Computed values

* α-Sr2VO4: r2SCAN+U magnetic moment per atom 0.00 μB/atom
* SrCaLu2O5 (Cmc21): r²SCAN E_f -3.50 eV per atom
* CuSi2N3 (Cmc2_1): r²SCAN E_f -0.87 eV per atom
* Bi2MnHfS6 (C2/m): r2SCAN+rVV10 calculated E_gap 1.00 eV
* SrBiCdFeO6 (Pc): r2SCAN+U shear modulus 70 GPa, Young modulus 181 GPa
* CrGe3 (Pmma): r²SCAN E_f 0.10 eV per atom
* HgNb2O6 (Pbcn): r2SCAN+rVV10 E_f -2.39 eV per atom
* MnSi(101) slab (P4/mmm): r²SCAN γ_surf 1.05 J/m²
* Mg4SnB2 (R-3m): r²SCAN E_f -0.06 eV per atom
* Ti2(CN2)N2 (C2/m): r2SCAN+rVV10 ρ 3.20 g/cm³, energy above the lowest-energy combination of other phases 82 meV/atom, cohesive energy 6.36 eV per atom
* Co2VSi(331) slab (Fm-3m): r²SCAN workfunction 4.59 eV
* orthorhombic GdScO3: r²SCAN E_f -3.80 eV per atom
* Mg12Cd2Zn4Ni3O21 (Cm): r2SCAN+U (remark: the magnetic order is undecided) magnetic moment per atom 0.14 μB/atom
* CuNi2O3 (C2/c): r2SCAN+U E_f -1.06 eV per atom
* ScTaO3(SO4) (P1): r2SCAN+rVV10 E_f -2.67 eV per atom
* (NO2)Cu2F5 (C2/c): r2SCAN+rVV10 atomic volume 11.4 A^3/atom
* ZrOSe (P4/nmm): vdW-DF-cx magnetic moment per atom 0.00 μB/atom
* TiV5O8 (Cm): r2SCAN+U atomic volume 10.9 A^3/atom
* Li4ZnTi8V4N17 (I4/m): PBEsol magnetic moment per atom 0.00 μB/atom
* Cs4AuInSn3(100) slab (P1): r²SCAN (remark: may be polar) γ_surf 0.18 J/m²
* Si2O3NH (R-3m): HSE06 calculated direct gap Eg^dir 5.94 eV
* ZrCo4Ge2 (P4_2/mnm): PBEsol (remark: the magnetic order is undecided) largest atomic magnetic moment 0.47 μ_B, saturation magnetic polarisation Js 0.23 T, abs((N_↑ − N_↓)/(N_↑ + N_↓)) at EF 10 %, lowest energy among non-FM spin configurations, referenced to FM 0.0 meV per magnetic atom
* ThMnSi2 (Cmcm): r²SCAN atomic volume 18.4 A^3/atom
* PbTiO4 (Cmmm): r2SCAN+rVV10 E_f -2.15 eV per atom
* Sc3CoAs2 (Pnma): r²SCAN calculated E_gap 0.00 eV
* TlCuMoSe2S2 (C2): HSE06 calculated direct gap Eg^dir 1.95 eV
* La2MgIn (F-43m): r²SCAN magnetic moment per atom 0.00 μB/atom
* ZnGa2SiAs4 (I-4): r²SCAN r2SCAN electronic dielectric constant 11.41
* Ag5Au3Si2 (Cmcm), spin-restricted: r²SCAN E_f -0.03 eV per atom
* CoScVS4 (Cm): r2SCAN+rVV10 atomic volume 17.4 A^3/atom
* MgAs2O6 (P-31m): r2SCAN+U magnetic moment per atom 0.00 μB/atom
* TlGaSe2 (C2/m): r2SCAN+rVV10 magnetic moment per atom 0.00 μB/atom